| Compound | Symmetry | System | Functional | Remark | Result | measured |
|---|---|---|---|---|---|---|
| GeSi3 | P-4m2 | applied [110]–[001] shear of +4.5% | HSE06 | - | theoretical electronic band gap 0.70 eV | - |
| hexagonal CdTe | - | - | PBEsol | - | bulk modulus B 42 GPa | CdTe (4-coordinated): bulk modulus 42 GPa |
| BaGeF6 | R-3m | - | PET-OMAD-S (machine-learned potential) | - | C44 17.93 GPa; Poisson's ratio ν_H in the Hill approximation 0.300; longitudinal sound velocity v_l (polycrystalline) 4.237 km s⁻¹; v_t (polycrystal) 2.263 km s⁻¹; elastic Debye temperature θ_D 313.8 K | - |
| δ-TiH2 | - | (001) biaxial strain, ε = -4.5% | PBE | - | mean density of states in a window of roughly ±0.2 eV centred on E_F 0.281 states/eV per atom; average v_F 2.939 10⁵ m/s; isotropically averaged Drude plasma energy 3.180 eV; intraband plasma energy for polarisation parallel to the basal plane 3.371 eV; Drude plasma energy ħω_p along the c axis 2.758 eV; directionally averaged resistivity–mean free path product 17.85 10⁻¹⁶ Ω m² | - |
| sphalerite (ZnS) | - | - | PBEsol | - | Poisson's ratio ν_H in the Hill approximation 0.307; longitudinal sound velocity v_l (polycrystalline) 5.466 km s⁻¹; v_t (polycrystal) 2.883 km s⁻¹; elastic Debye temperature θ_D 358.1 K | Poisson's ratio 0.29 (sphalerite, CVD material), longitudinal speed of sound 5.36 km/s (sphalerite), transverse speed of sound 2.56 km/s (sphalerite, mean value for mineral), Debye temperature 310 K (sphalerite) |
| ScYN2 | R3m | - | PBEsol | - | electron effective mass 0.90 m0 | - |
| Al2ScInN4 | P4mm | - | PBEsol | without LO-TO splitting | top zone-centre optical mode 759 cm⁻¹ | - |
| cubic BN | - | - | non-SCC DFTB (tight binding) | - | electron effective mass 0.53 m0 | - |